First-principles data

- underdense amorphous InGaZnO4 of density 5.53 g/cm³, In atom (bonded to 5 O; 3.59 Å from the defect) at interstitial H (charge -1; as a hydroxyl; nearest metals Zn at 2.4 Å, Zn at 2.5 Å, Zn at 2.7 Å, In at 3.2 Å and Ga at 3.3 Å): HSE06 on r2SCAN geometries (remark: such values missed their lab check, which had only other elements; a learned potential made the glass; it may ionize in a larger cell; metals trap two of the electrons, and in HSE06 such forms are almost never as stable as charge +1; includes a lasting rearrangement of the glass) nuclear quadrupole interaction constant C_Q(¹¹⁵In) 207 MHz